Neutral interstitial Co ($\mathrm{Co_{i}}$) in Co1 O3 Pd1 [R$\bar{3}$] (40-atom cell, from the pure elements) was studied in PBEsol, where its formation energy equals 1.64 eV.

Within vdW-DF-C09, a neutral Sn-site vacancy (VSn) in Ag3 Co2 Cu1 Sn2 [R$\bar{3}$m] (32-atom cell) is found to have a N(E) within ~0.4 eV of E$_{F}$ of 0.727 states/eV per atom, a spin polarization near E$_{F}$ of -37.31 % and a largest single-site spin moment (m$_{max}$) of 0.997 μ_B.

Zr3Pd4SbPAs2 [Fmm2] was studied in r2SCAN, where its hole effective mass m$_{h}$* harmonically averaged over directions equals 0.357 m_0 and its mixing energy relative to Zr$_{3}$Pd$_{4}$Sb$_{2}$As$_{2}$ and Zr$_{3}$Pd$_{4}$P$_{2}$As$_{2}$ in the I$\bar{4}$2m structure equals 9.407 meV/atom.

Within BEEF-vdW, Cu2 Li3 O4 [C2/m] is found to have a ΔH$_{f}$ of -1.34 eV/atom.

Mg3 O8 Zn5 [Pm] was studied in PBEsol, where its mixing energy relative to ZnO and MgO in the R3m structure equals -8.473 meV/atom.

Within HSE06, Al1 Mg2 Na1 S1 Se3 [Cm] is found to have an average electron effective mass of 0.23 m_0.

Co1 Pt2 Rh6 [C2/m] was studied in MACE-MPA-0 (machine-learned potential), where its B$_{0}$ equals 266 GPa.

A thin film exposing the (100) face of Si2 V2 W1 (about 10 Å thick (on the ordered crystal's own axes), with Mo for the outermost V) was studied in r2SCAN, where its E$_{vac}$ − E$_{F}$ equals 4.68 eV.

Within r2SCAN, a neutral Ti-site vacancy (VTi) in Al1 Nb2 Ru4 Ti1 [R$\bar{3}$m] (32-atom cell) is found to have an average outward displacement of the defect's nearest neighbors of 0.007 angstrom and a largest displacement magnitude among host-lattice atoms of 0.062 angstrom.

Within r2SCAN-L, Hf4 N3 Si1 [P6$_{3}$/mmc] (remark: doubtful: the k-mesh, or the interpolation on it, may be too coarse) is found to have a N(E) within ~0.4 eV of E$_{F}$ of 0.369 states/eV per atom.

the (010) Cd3 Hg1 S3 Se1 surface [Cm] (6.3 Å film) was studied in PBEsol, where its E$_{surf}$ equals 0.34 J m-2.

Ta6FeAlGa [P-6] was studied in LAK, where its N(E) within ~0.4 eV of E$_{F}$ equals 0.542 states/eV per atom.

Ca$_{3}$N$_{2}$ (calcium nitride) [P$\bar{3}$m1] was studied in PBEsol, where its average volume per atom equals 16.9 Å3/atom.

the (10$\bar{1}$0) Ge1 Sb2 Zr6 surface [P$\bar{6}$2m] (6.5 Å film) was studied in r2SCAN, where its N(E) within ~0.2 eV of E$_{F}$ equals 0.961 states/eV per atom.

A substitutional Ta impurity at the Co site (TaCo) in L21 TiCo$_{2}$Al (1 in 16) was studied in v2-sregTM, where its N(E) within ~0.4 eV of E$_{F}$ equals 0.470 states/eV per atom, its spin polarization near E$_{F}$ equals 40.87 %, its total spin magnetic moment of the cell equals 9.936 μ_B and its largest single-site spin moment (m$_{max}$) equals 0.935 μ_B.

A substitutional Br impurity at the Cl site (BrCl) (4-fold site) in Be1 Cl3 Rb1 [C2/m] (1 in 18) was studied in mTASK, where its calculated widest band gap in the vicinity of the Fermi level equals 9.601 eV and its calculated occupied-unoccupied gap equals 9.601 eV.